compound  symmetry  system  theory  result  expt.
(110) chalcopyrite ZnSnSb2 surface  -  film thickness 4.4 Å  r2SCAN+rVV10  ionisation energy 4.97 eV  -
(0001) In surface  #194  film thickness 8.3 Å  r2SCAN+rVV10  surface energy γ 0.46 J m-2  In (I4/mmm): mean surface energy 0.63 J/m² (generally measured just below the melting point)
InGaAl3Sb5  Cm  -  PET-MAD-S 1.6 (machine-learned potential)  isotropic shear modulus μ (Hill approximation) 25.41 GPa; Hill Young's modulus E_H 64.90 GPa; max. Γ phonon freq. (computed cell) 318.7 cm^-1; E_mix (ref. Ga2Al3Sb5 and In2Al3Sb5, both Imm2) 2.663 meV atom⁻¹; Poisson's ratio (Hill) 0.277; H_V (empirical estimate) 3.837 GPa  -
TiTa2Nb2N5  #12  O_N defect (next to 2 Nb, 3 Ta and 1 Ti), doped with 20% oxygen  DFT (r2SCAN)  density of electronic states g(E) within roughly 0.4 eV on either side of the Fermi level 0.328 states/eV per atom  -